r2SCAN gives a (031) slab of Ba₂InGaO₅ (barium indium gallium oxide) (No. 74) a surface energy γ of 1.14 J/m².

r2SCAN predicts that the (130) surface of W2N3 (Cm) has a surface energy γ of 2.57 J/m².

r2SCAN gives a B₄Ba₄CaO₂₈Si₈Sn(131) slab (No. 42) a surface energy γ of 1.24 J/m².

r2SCAN gives the (041) surface of BaYCl5 (C2/c) a surface energy γ of 0.27 J/m².

r²SCAN+rVV10 gives a (110) slab of Tl₄PbTe₃ (thallium lead telluride) (No. 140) a surface energy γ of 0.34 J/m².

r²SCAN+rVV10 gives an intermetallic Y₄Ni₃Bi₈(100) slab (No. 111) (no spin) a surface energy γ of 0.97 J/m².

r2SCAN predicts that a (100) slab of Ni₂₇ZnSi₂₆ (nickel zinc silicide) (No. 221) (no spin) has a surface energy γ of 0.82 J/m².

r²SCAN+rVV10 predicts that the (021) surface of Gd7Ir2Te2 (Imm2) has a surface energy γ of 1.02 J/m².